Simulation summary

Formula; Space group; System; Theory; D(E) averaged from about 0.4 eV below to about 0.4 eV above EF [states/eV per atom]; Spin polarization near the Fermi level [%]; Total spin magnetic moment of the cell [μ_B]; Maximum spin magnetic moment on a single atom [μ_B]
FeCo2; R3m; Mn_{Co} (16-fold site), 1 in 16; vdW-DF-cx; 1.169; -40.80; 44.23; 3.198